DFT results

diffusion of O along the Σ9 (221)[1-10] symmetric tilt grain boundary of fcc Ag / PBEsol (remark: the same calculation in r2SCAN missed its lab check) / E_seg relative to the most stable bulk Ag site (negative = bound): -0.89 eV